r2SCAN+rVV10 gives orthorhombic CuSbS2 (001) with a cubic InP (100) overlayer a work of separation of 0.655 J/m², a shortest distance across of 2.59 Å and an interface dipole of 0.228 eV.

r2SCAN+rVV10 gives Pnma CaZrO3(100) on P41212 MgAs4(100) a work of separation of 0.762 J/m², a shortest distance across of 2.03 Å and an interface dipole of -0.469 eV.

r2SCAN+rVV10 gives rhombohedral RbHoSe2 (10-14) with a CrB-type TaB (001) overlayer (remark: this method failed a lab check: work of separation) a work of separation of 1.05 J/m².

r2SCAN+rVV10 gives cubic La (111) with a fcc Pt (111) overlayer, coincidence cell 3 a work of separation of 4.55 J/m², a shortest distance across of 2.64 Å and a contact potential of 2.45 eV.

r2SCAN+rVV10 gives cubic KBr (110) with a tetragonal ZnGeAs2 (110) overlayer a work of separation of 0.264 J/m², a shortest distance across of 2.47 Å and an interface dipole of 1.41 eV.

r2SCAN+rVV10 predicts that tetragonal CuGaS2 (110) with a cubic CsF (110) overlayer has a work of separation of 0.564 J/m², a shortest distance across of 1.82 Å and an interface dipole of -2.00 eV.

r2SCAN+rVV10 predicts that orthorhombic Cu3Sn (100) with a hexagonal Mg (0001) overlayer has a work of separation of 1.67 J/m², a shortest distance across of 2.55 Å and a contact potential of -0.895 eV.

r2SCAN+rVV10 predicts that rhombohedral Bi2Se3 (0001) with a cubic Cs2PbCl6 (111) overlayer has a work of separation of 0.207 J/m², a shortest distance across of 3.55 Å and an interface dipole of -0.189 eV.

r2SCAN+rVV10 predicts that α-GaGeTe (0001) with a hexagonal WC (10-10) overlayer (remark: this method failed a lab check: work of separation) has a work of separation of 0.352 J/m².

r2SCAN+rVV10 predicts that tetragonal SnO2 (100) with a cubic PbSe (100) overlayer, coincidence cell 2 has a work of separation of 0.423 J/m², a shortest distance across of 2.65 Å and an interface dipole of -1.13 eV.

r2SCAN+rVV10 gives trigonal Ti6O (0001) with a rhombohedral SrSn2As2 (0001) overlayer a work of separation of 2.84 J/m², a shortest distance across of 2.47 Å and a contact potential of -0.688 eV.

r2SCAN+rVV10 gives tetragonal Ba3TiS5 (001) with a cubic Si (100) overlayer a work of separation of 1.15 J/m², a shortest distance across of 2.25 Å and an interface dipole of 0.114 eV.

r2SCAN+rVV10 predicts that fcc Cu (100) with an oP10-CrB4 (101) overlayer has a work of separation of 3.13 J/m², a shortest distance across of 2.08 Å and a contact potential of 0.688 eV.

r2SCAN+rVV10 predicts that α-Pt2Si (100) with a pyrite-type PdAs2 (100) overlayer has a work of separation of 2.17 J/m², a shortest distance across of 2.38 Å and a contact potential of -0.135 eV.

r2SCAN+rVV10 predicts that trigonal La2O3 (0001) with a thortveitite-type Lu2Si2O7 (110) overlayer has a work of separation of 1.60 J/m², a shortest distance across of 2.11 Å and an interface dipole of 0.566 eV.

r2SCAN+rVV10 predicts that trigonal Ge2Sb2Te5 (0001) with a TiSi2 (010) (Cmcm) overlayer (remark: this method failed a lab check: work of separation) has a work of separation of 1.21 J/m².

r2SCAN+rVV10 predicts that rhombohedral RbLuO2 (10-14) with a rhombohedral Bi (0001) overlayer (remark: this method failed a lab check: work of separation) has a work of separation of 0.344 J/m².

r2SCAN+rVV10 predicts that tetragonal CuInS2 (110) with a cubic Cu3VS4 (110) overlayer has a work of separation of 0.793 J/m², a shortest distance across of 2.17 Å and an interface dipole of -0.327 eV.

r2SCAN+rVV10 gives hexagonal Nd2O3 (01-11) with a rhombohedral Ba2NF (0001) overlayer, coincidence cell 2 a work of separation of 1.13 J/m², a shortest distance across of 2.42 Å and an interface dipole of -0.294 eV.

r2SCAN+rVV10 gives α-W (111) with a rhombohedral Sb (0001) overlayer, coincidence cell 2 a work of separation of 2.92 J/m², a shortest distance across of 2.78 Å and a contact potential of 0.302 eV.

r2SCAN+rVV10 predicts that orthorhombic YCuS2 (100) with a chalcopyrite MgGeAs2 (001) overlayer has a work of separation of 0.880 J/m², a shortest distance across of 2.42 Å and an interface dipole of -0.159 eV.

r2SCAN+rVV10 gives a film of Pd (111) on BaWO4 (001) (remark: this method failed a lab check: a work of adhesion's change between two substrates) a work of separation of 0.700 J/m², a work of adhesion (at most twice the metal's surface energy) of 0.701 J/m² and a contact angle of 129 degrees.

r2SCAN+rVV10 predicts that hexagonal V2AlC (0001) with a monoclinic Co2Al9 (101) overlayer has a work of separation of 4.18 J/m², a shortest distance across of 2.29 Å and a contact potential of -0.660 eV.

r2SCAN+rVV10 gives Im-3m Mo(111) on P-3m1 Nd2O2S(0001) (remark: this method failed a lab check: work of separation) a work of separation of 1.78 J/m².